Simulation summary

With r2SCAN+U, at the ground state's structure, we obtain for LaLuB2O6 [P-1] an estimated energy separation from the Ce³⁺ 5d state to the conduction band minimum of 0.70 eV.
With PBEsol, at the ground state's structure, we obtain for ordered Sr₀.₅Ca₀.₅CO₃ [Pmc2₁] an estimated energy separation from the Ce³⁺ 5d state to the conduction band minimum of 1.53 eV.
Calculations on tricalcium borate [R3̄c] with r2SCAN+U, at the ground state's structure yield an estimated energy separation from the Ce³⁺ 5d state to the conduction band minimum of 1.33 eV.
With PBEsol, at the ground state's structure, we obtain for Ba1 F3 Lu1 O2 S4 Si2 Sr1 [P4̄m2] an estimated energy separation from the Ce³⁺ 5d state to the conduction band minimum of 1.09 eV.
With r2SCAN+U, at the ground state's structure, we obtain for Al1 N1 O6 Si2 Sr2 [P4̄2₁m] an estimated energy separation from the Ce³⁺ 5d state to the conduction band minimum of 0.71 eV.
With PBEsol, at the ground state's structure, we obtain for Gd1 Lu1 O4 Rb2 [P2/m] an estimated energy separation from the Ce³⁺ 5d state to the conduction band minimum of 0.16 eV.
With r2SCAN+U, at the ground state's structure, we obtain for Br4 Na1 Y1 [P2/c] an estimated energy separation from the Ce³⁺ 5d state to the conduction band minimum of 1.02 eV.
Calculations on Sr3YScO6 [R-3c] with r2SCAN+U, at the ground state's structure yield an estimated energy separation from the Ce³⁺ 5d state to the conduction band minimum of 0.72 eV.
Calculations on Gd3O(CO3)3(OH) [P31c] with PBEsol, at the ground state's structure yield an estimated energy separation from the Ce³⁺ 5d state to the conduction band minimum of 0.86 eV.
With r2SCAN+U, at the ground state's structure, we obtain for LaSi2N3Cl2 [R32] an estimated energy separation from the Ce³⁺ 5d state to the conduction band minimum of 0.05 eV.
With r2SCAN+U, at the ground state's structure, we obtain for H6 La1 Li1 Rb2 [Fm3̄m] an estimated energy separation from the Ce³⁺ 5d state to the conduction band minimum of 0.28 eV.
With r2SCAN+U, at the ground state's structure, we obtain for LuCuO2 [R-3m] an estimated energy separation from the Ce³⁺ 5d state to the conduction band minimum of 0.28 eV.
With PBEsol, at the ground state's structure, we obtain for Lu2 N4 O3 Si3 [P4̄2₁m] an estimated energy separation from the Ce³⁺ 5d state to the conduction band minimum of 0.33 eV.
With PBEsol, at the ground state's structure, we obtain for Ac1 H2 N2 Na1 [Cm] an estimated energy separation from the Ce³⁺ 5d state to the conduction band minimum of -0.43 eV.
With PBEsol, at the ground state's structure, we obtain for YAl(BO3)2 [R-3] an estimated energy separation from the Ce³⁺ 5d state to the conduction band minimum of 0.96 eV.
Calculations on Ca1 I4 Li1 Na1 [Pnma] with PBEsol, at the ground state's structure yield an estimated energy separation from the Ce³⁺ 5d state to the conduction band minimum of 1.99 eV.